First-principles data

| formula | system | theory | remark | result |
|---|---|---|---|---|
| monoclinic (P21/c) HfO2 with Sc on 6.25% of the cation sites and compensating vacancies on 1.56% of the O sites | clamped to the polar phase's (001) plane at +2% biaxial strain, in its own lowest orientation, one quasi-random Hf30Sc2O63 cell | r²SCAN+rVV10 | - | average effective coordination number of Sc 6.1; mean bond length around Sc 2.122 Å; average effective coordination number of Hf 6.6; mean bond length around Hf 2.122 Å; average effective coordination number of O 3.4; mean bond length around O 2.123 Å |
| polar orthorhombic (Pca21) ZrO2 with Sc on 6.25% of the cation sites and compensating vacancies on 1.56% of the O sites | (111) film at +2% biaxial strain, one quasi-random Zr30Sc2O63 cell | r²SCAN+rVV10 | - | average effective coordination number of Sc 6.0; mean bond length around Sc 2.142 Å; average effective coordination number of Zr 6.5; mean bond length around Zr 2.150 Å; average effective coordination number of O 3.3; mean bond length around O 2.150 Å |
| AlN (wurtzite), Sc content 33.3% of all cation sites, adjacent basal planes filled in turn by Sc | Al32Sc16N48 supercell, cell shape and volume relaxed to zero stress | r²SCAN+rVV10 | - | average effective coordination number of Sc 3.9; mean bond length around Sc 2.040 Å; average effective coordination number of Al 4.0; mean bond length around Al 1.921 Å; average effective coordination number of N 3.9; mean bond length around N 1.953 Å |
| Sc:Hf0.5Zr0.5O2 in the antipolar Pbca phase, 6.25 cation% Sc, with compensating V_O on 1.56% of O sites | epitaxial constraint: polar phase (001), biaxial strain 0%, orientation of lowest energy for this phase, 1 SQS, Hf15Zr15Sc2O63 | r²SCAN+rVV10 | - | average effective coordination number of Sc 6.3; mean bond length around Sc 2.139 Å; average effective coordination number of Hf 6.8; mean bond length around Hf 2.130 Å; average effective coordination number of Zr 6.7; mean bond length around Zr 2.142 Å |
| perovskite BiScO3 | stress-free, space group R3c | r²SCAN+rVV10 | not checked against measurements | effective CN of Sc atoms 5.8; max. Sc displacement from ideal site 0.29 Å; max. O displacement from ideal site 0.49 Å |
| tetragonal (P42/nmc) ZrO2 with Sc on 12.5% of the cation sites and Nb on 12.5% of the cation sites | stress-free, one quasi-random Zr24Sc4Nb4O64 cell | r²SCAN+rVV10 | - | average effective coordination number of Sc 6.6; mean bond length around Sc 2.167 Å; average effective coordination number of Zr 6.7; mean bond length around Zr 2.151 Å; average effective coordination number of Nb 4.6; mean bond length around Nb 1.941 Å |
| Sc-doped monoclinic HfO2 (P21/c) with Sc on 12.5% of cation sites and charge-compensating vacancies on 3.12% of O sites | fully relaxed, single Hf28Sc4O62 SQS | r²SCAN+rVV10 | - | average effective coordination number of Sc 6.1; mean bond length around Sc 2.120 Å; average effective coordination number of Hf 6.6; mean bond length around Hf 2.119 Å; average effective coordination number of O 3.4; mean bond length around O 2.120 Å |
| Sc/Ta co-substituted Pca2₁ HfO2 (Sc on 3.12% of cation sites, Ta on 3.12% of cation sites) | fully relaxed, single Hf30ScTaO64 SQS | r²SCAN+rVV10 | - | average effective coordination number of Sc 6.7; mean bond length around Sc 2.159 Å; average effective coordination number of Hf 6.8; mean bond length around Hf 2.131 Å; average effective coordination number of Ta 6.6; mean bond length around Ta 2.045 Å |
| AlN (wurtzite), Sc content 50% of all cation sites, adjacent basal planes filled in turn by Sc | Al24Sc24N48 supercell, cell shape and volume relaxed to zero stress | r²SCAN+rVV10 | - | average effective coordination number of Sc 3.9; mean bond length around Sc 2.047 Å; average effective coordination number of Al 3.9; mean bond length around Al 1.944 Å; average effective coordination number of N 3.9; mean bond length around N 1.992 Å |
| P21/c monoclinic Hf0.5Zr0.5O2 with cation-site Sc (6.25%) and anion-site F (3.12%) | fully relaxed, single Hf15Zr15Sc2O62F2 SQS | r²SCAN+rVV10 | - | average effective coordination number of Sc 6.8; mean bond length around Sc 2.144 Å; average effective coordination number of Hf 6.7; mean bond length around Hf 2.127 Å; average effective coordination number of Zr 6.7; mean bond length around Zr 2.138 Å |
| Sc:HfO2 in the antipolar Pbca phase, 6.25 cation% Sc, with compensating V_O on 1.56% of O sites | fully relaxed, single Hf30Sc2O63 SQS | r²SCAN+rVV10 | - | average effective coordination number of Sc 6.3; mean bond length around Sc 2.139 Å; average effective coordination number of Hf 6.8; mean bond length around Hf 2.130 Å; average effective coordination number of O 3.5; mean bond length around O 2.129 Å |
| perovskite LaScO3 | (001) film at +3% biaxial strain, space group P21/m | r²SCAN+rVV10 | not checked against measurements | effective CN of Sc atoms 5.9; max. Sc displacement from ideal site 0.00 Å; max. O displacement from ideal site 0.61 Å |
| HfO2 (polar orthorhombic Pca2₁) doped with Sc on 12.5% of the cation sublattice and charge-balanced by vacancies on 3.12% of O sites | (111) film, +2% epitaxial strain, one Hf28Sc4O62 SQS supercell | r²SCAN+rVV10 | - | average effective coordination number of Sc 6.0; mean bond length around Sc 2.139 Å; average effective coordination number of Hf 6.5; mean bond length around Hf 2.132 Å; average effective coordination number of O 3.4; mean bond length around O 2.133 Å |
| Sc/F co-doped HfO2 (antipolar o-phase, Pbca, 6.25% Sc on cation sites, 3.12% F on anion sites) | fully relaxed, single Hf30Sc2O62F2 SQS | r²SCAN+rVV10 | - | average effective coordination number of Sc 7.0; mean bond length around Sc 2.150 Å; average effective coordination number of Hf 6.8; mean bond length around Hf 2.132 Å; average effective coordination number of O 3.5; mean bond length around O 2.130 Å |
| Sc-doped anatase TiO2 with 2 Sc substituting for Ti and 1 oxygen vacancy per 24 formula units | stress-free Pmm2 phase, lowest-energy configuration sampled | r²SCAN+rVV10 | not checked against measurements | effective CN of Sc atoms 5.6; max. Sc displacement from ideal site 0.06 Å; max. O displacement from ideal site 0.44 Å |